Calculated properties

crystal; space group; system; method; remark; result
ZnS(110) (B3 structure) with a partially dissociated H2S layer (1:1 with surface Zn, one-third present as SH + H); -; "band of the wag of SH2 bonded to Zn (the lower in wavenumber of 2 such; 3 modes per cell), A_cell = 1.2 nm²"; GGA-PBEsol; not checked against measurements; IR intensity per cell from the dynamic dipole normal to the surface 8.7 km/mol
IGZO; P2/m, No. 10; Si_Ga-O_i complex, Ga/Zn row ordering, q = +1, point group C1, approximately Cs; HSE06 at r²SCAN's lattice; -; "oxygen–oxygen bond distance in the defect centre 1.409 Å; average distance between the defect Si atom and 4 neighboring O atoms 1.713 Å"
amorphous Ga-Zn mixed oxide with a molar Ga-to-Zn ratio of 1:2; -; "Ga atom (bonded to 4 O; 2.05 Å from the defect) at an O vacancy (charge +2; the missing O was bonded to 2 Ga and 2 Zn; nearest metals Ga at 2.1 Å, Zn at 2.4 Å, Zn at 2.8 Å, Ga at 3.0 Å and Zn at 3.4 Å)"; r²SCAN; "such values missed their lab check; a learned potential made the glass; includes a lasting rearrangement of the glass"; "⁷¹Ga C_Q 15.8 MHz; EFG tensor asymmetry 0.73"
reaction Ta(NH2)Cp(CO)* → TaCp(CO)* + NH2* on N-terminated ε-TaN(10-11); -; -; harmonic transition-state theory on rev-vdW-DF2; this method missed its lab check on barriers; "log10 kf(200 °C) in s⁻¹ 5.6; log10 kf(300 °C) in s⁻¹ 7.0; log10 kf(400 °C) in s⁻¹ 8.0; log10(k_rev/s⁻¹) at 300 °C, per site at unit coverages 0.9"
etch reaction of Si(SiH3)2(OH)-SiH3 with HF + HCl (silicon cluster model, Si-Si bond breaking, aqueous); -; associative mechanism, 3 additional explicit waters, preformed etchant complex at 1 mol/L; B3LYP-D4/C-PCM; this method missed its lab check; ΔG(lower → upper point) at T = 25 °C using the barrier-determining pair from ωB97M-V 128.2 kJ mol⁻¹
gaseous Hf(NCO)4; -; name: tetrakis(isocyanato)hafnium; ωB97M-V without VV10//ωB97X-D3(BJ); -; dipole moment μ 0.02 D
Ag; Fm-3m; free-standing 1.31 nm diameter [111] nanowire, 55 atoms per repeat, 300 K, current along the wire, by projection on atomic spheres; r²SCAN; the k-mesh may miscount a channel; fraction of the ballistic conductance carried by undercoordinated atoms 64.0 %
AlN(10-10) surface terminated by one NH2 per top-layer Al and one H per top-layer N; -; reaction N-H* + MoO2Cl2 → N-MoO2Cl* + HCl (first ligand exchange), lateral cell area of 0.93 nm²; RPBE//r²SCAN+rVV10; "r2SCAN+rVV10 missed its lab check on barriers; a lower path may exist"; "transition-state energy relative to the adsorbed state 0.48 eV; ΔETS with reactants at infinite separation as reference 0.37 eV; Ea,rev (from adsorbed products) 0.49 eV; effective energy barrier including the desorption step (largest climb from any state to any later state) 0.69 eV"